Simulation summary

At the DFT-r2SCAN level, PdPtAu2Sn6 (P21/c) shows an average Bader volume of Pd of 20.3 Å^3, an average Bader volume of Pt of 24.1 Å^3, an average Bader volume of Au of 24.4 Å^3 and an average Bader volume of Sn of 22.5 Å^3. At the DFT-r2SCAN level, Sr2Ni2As2N (C2/m) shows an average Bader volume of Sr of 18.4 Å^3, an average Bader volume of Ni of 13.6 Å^3, an average Bader volume of As of 27.1 Å^3 and an average Bader volume of N of 14.0 Å^3.